Compound; System; Functional; Remark; Harmonic band position averaged over modes with intensities as weights [cm⁻¹]; 0→1 transition wavenumber (Morse oscillator estimate) [cm⁻¹]; Harmonic band position after H → D exchange [cm⁻¹]
low-cristobalite SiO2(101) (single-silanol coverage: 4.9 nm⁻²); "band of the antisymmetric C-H stretch of CH3 bonded to N (the lower in wavenumber of 2 such; 5 modes per cell) at the reacting site after the step Zr-O-H* + Hf(NMe2)4 → Zr-O-Hf(NMe2)3* + HNMe2 (earlier: ZrCl4 binds at O-H and loses Cl as HCl, then H2O replaces the grafted group's Cl with OH, releasing HCl (three times)), simulation cell of 1.6 nm²"; r2SCAN+rVV10; "such values missed their lab check in r2SCAN+rVV10; the product may have lower forms"; 2977; 2844; 2205